According to r2SCAN ΔSCF on r2SCAN+rVV10 geometries, a Cl atom (bonded to B) of intact adsorbed BCl3 on clean monoclinic ZrO₂(1̄11) surface (adsorption density 0.75 nm⁻²) (remark: its lab check passed, but had no case like this) has a core-level Cl 2p3/2 binding energy (from the vacuum level of the adsorbate-free surface, calibrated to one measured line) of 204.07 eV.
At the DD-PBE0 on HSE06 geometries level, the Ti–vacancy complex (TiHf–VO) in hafnium oxide (space group Pca2₁, No. 29) (charge -2, spin 1, on the O site with 4 Hf at a mean 2.18 Å, about C1 symmetry, nucleus: Ti with 6 O at 2.19 to 2.36 Å, part of the defect and with the most spin) (remark: transition-metal guests' couplings missed their lab check; the electron may be partly the host's own; the orbital term is left out, and may be large) shows an axial ⁴⁷Ti hyperfine coupling b (A∥ = a + 2b) of -3.09 MHz.
According to B3LYP-D4/C-PCM, hydrolytic cleavage of the silicon–oxygen bond of the SiO₂ model compound Si(OH)F₂-OSiH₃ by H₃O⁺ in aqueous acid (plus 6 explicit H2O, etchant conc. 1 M, proceeding associatively) (remark: this method missed its lab check; probably too high, as the hydronium must stay beside the bond) has a Gibbs energy rise at 25 °C (between the two points that set ωB97M-V's barrier) of 57.4 kJ/mol.
At the GGA-PBEsol level, interfacial diffusion of Zn at the Rh(111)/α-quartz SiO₂(0001) coincidence interface with O termination (periodic interface cell with 13:4 surface cells, 13.9° between the lattices, SiO₂ strain -1.5% × -1.5%) (remark: the same calculation in r2SCAN missed its lab check; an idealized interface) shows an activation energy including any defect formation (along [-101]) of 1.88 eV, an activation energy including any defect formation (along [1-21]) of 1.88 eV, an activation energy in the easiest direction minus the bulk's of -1.94 eV and an activation energy in the easiest direction minus the bulk's, plus the segregation energy of -2.90 eV.